Simulation summary

When AgCuAl (space group P-6m2) is calculated with SevenNet-0 (machine-learned potential), the c44 is 14.38 GPa, the Hill-averaged Poisson ratio is 0.405, the polycrystalline longitudinal elastic wave velocity v_l is 4.412 km/s, the transverse acoustic velocity v_T in polycrystalline form is 1.764 km/s and the Θ_D (elastic) is 240.4 K.
When Pd2YBaP2 (space group P-3m1, #164) is calculated with PET-OMat-S (machine-learned potential), the c44 is 31.45 GPa, the Hill-averaged Poisson ratio is 0.336, the polycrystalline longitudinal elastic wave velocity v_l is 4.446 km/s, the transverse acoustic velocity v_T in polycrystalline form is 2.211 km/s and the Θ_D (elastic) is 264.3 K.
When scheelite SrWO4 (space group I41/a) is calculated with PET-OMAD-S (machine-learned potential), the c44 is 29.90 GPa, the frequency of the highest optical mode at Γ in the computed cell is 905.5 cm-1, the Hill-averaged Poisson ratio is 0.310, the polycrystalline longitudinal elastic wave velocity v_l is 4.130 km/s, the transverse acoustic velocity v_T in polycrystalline form is 2.166 km/s and the Θ_D (elastic) is 296.3 K.
When Mg7S3SeTe3 (space group R3m, #160) is calculated with PET-OMat-S (machine-learned potential), the c44 is 11.52 GPa, the Hill-averaged Poisson ratio is 0.342, the polycrystalline longitudinal elastic wave velocity v_l is 4.477 km/s, the transverse acoustic velocity v_T in polycrystalline form is 2.195 km/s and the Θ_D (elastic) is 241.1 K.
When BaRhPO6 (space group P312) is calculated with optPBE-vdW, the c44 is 36.90 GPa, the maximum spin magnetic moment on a single atom is 0.960 μ_B, the Hill-averaged Poisson ratio is 0.324, the polycrystalline longitudinal elastic wave velocity v_l is 5.861 km/s, the transverse acoustic velocity v_T in polycrystalline form is 2.993 km/s and the Θ_D (elastic) is 416.4 K.
We ran r²SCAN on CdNi2Pt3 (space group P4/mmm, #123) (remark: doubtful) and found that its c44 is 89.89 GPa, its Hill-averaged Poisson ratio is 0.338, its polycrystalline longitudinal elastic wave velocity v_l is 4.377 km/s, its transverse acoustic velocity v_T in polycrystalline form is 2.164 km/s and its Θ_D (elastic) is 297.4 K.
We ran GFN1-xTB (tight binding) on HfTi3CN3 (space group P4/mmm, #123) and found that its c44 is 91.36 GPa, its Hill-averaged Poisson ratio is 0.277, its polycrystalline longitudinal elastic wave velocity v_l is 6.864 km/s, its transverse acoustic velocity v_T in polycrystalline form is 3.812 km/s and its Θ_D (elastic) is 592.1 K.
When Mo2NbHf (space group P4/mmm, #123) is calculated with PET-OMAD-S (machine-learned potential), the c44 is 28.61 GPa, the Hill-averaged Poisson ratio is 0.393, the polycrystalline longitudinal elastic wave velocity v_l is 4.373 km/s, the transverse acoustic velocity v_T in polycrystalline form is 1.838 km/s and the Θ_D (elastic) is 240.7 K.
We ran PET-OMAD-S (machine-learned potential) on Ga2SbTe4 (space group I4/m, #87) and found that its c44 is 15.71 GPa, its Hill-averaged Poisson ratio is 0.180, its polycrystalline longitudinal elastic wave velocity v_l is 2.656 km/s, its transverse acoustic velocity v_T in polycrystalline form is 1.660 km/s and its Θ_D (elastic) is 175.5 K.
When GaNiP (space group F-43m, #216) is calculated with r²SCAN, the c44 is 41.49 GPa, the Hill-averaged Poisson ratio is 0.393, the polycrystalline longitudinal elastic wave velocity v_l is 5.271 km/s, the transverse acoustic velocity v_T in polycrystalline form is 2.215 km/s and the Θ_D (elastic) is 310.2 K.
We ran PET-OMAD-S (machine-learned potential) on GaZn2Zr2Ge (space group P-6m2, #187) and found that its c44 is 83.55 GPa, its Hill-averaged Poisson ratio is 0.259, its polycrystalline longitudinal elastic wave velocity v_l is 5.179 km/s, its transverse acoustic velocity v_T in polycrystalline form is 2.952 km/s and its Θ_D (elastic) is 382.4 K.
We ran GGA-PBEsol on PbMgSSe (space group P4/mmm, #123) and found that its c44 is 23.60 GPa, its Hill-averaged Poisson ratio is 0.259, its polycrystalline longitudinal elastic wave velocity v_l is 4.219 km/s, its transverse acoustic velocity v_T in polycrystalline form is 2.406 km/s and its Θ_D (elastic) is 277.3 K.
When RbNaZn2P2 (space group P-3m1) is calculated with PET-OMat-S (machine-learned potential), the c44 is 15.60 GPa, the Hill-averaged Poisson ratio is 0.222, the polycrystalline longitudinal elastic wave velocity v_l is 4.615 km/s, the transverse acoustic velocity v_T in polycrystalline form is 2.759 km/s and the Θ_D (elastic) is 316.6 K.
We ran PET-OMat-S (machine-learned potential) on GaNb2AlSb2 (space group P-4m2, #115) and found that its c44 is 74.80 GPa, its Hill-averaged Poisson ratio is 0.303, its polycrystalline longitudinal elastic wave velocity v_l is 4.995 km/s, its transverse acoustic velocity v_T in polycrystalline form is 2.656 km/s and its Θ_D (elastic) is 327.0 K.
When Sn2NbZrSb2 (space group P4mm, #99) is calculated with PET-OMat-S (machine-learned potential), the c44 is 58.45 GPa, the Hill-averaged Poisson ratio is 0.252, the polycrystalline longitudinal elastic wave velocity v_l is 4.614 km/s, the transverse acoustic velocity v_T in polycrystalline form is 2.657 km/s and the Θ_D (elastic) is 307.9 K.
When Zn2GeSiAs4 (space group I-42m) is calculated with MACE-MPA-0 (machine-learned potential), the c44 is 36.81 GPa, the Hill-averaged Poisson ratio is 0.312, the polycrystalline longitudinal elastic wave velocity v_l is 4.570 km/s, the transverse acoustic velocity v_T in polycrystalline form is 2.388 km/s and the Θ_D (elastic) is 279.9 K.